When HfGe2SiO8 [Pmmm, no. 47] (+1% uniaxial deformation along [001]) is calculated with DFT-LDA, the electron effective mass m* is 0.33 m_e.
We ran PET-MAD-S 1.6 (machine-learned potential) on cesium hexabromostannate [Fm-3m, no. 225] (remark: without LO-TO splitting) and found that its highest-frequency Γ mode without LO–TO splitting is 207 cm-1. Measurements on it find a highest zone-centre phonon of 222 cm⁻¹ (298 K, nu3 (t1u) mode).
We ran GGA-PBE on HInO2 [Pmn21, no. 31] and found that its electron effective mass m* is 0.23 m_e.
We ran PBE0@PBE on CaBe2CS [P3m1, no. 156] ((0001)-plane biaxial strain: +3.6%, cell clamped out of plane) and found that its theoretical minimum direct energy gap is 4.145 eV.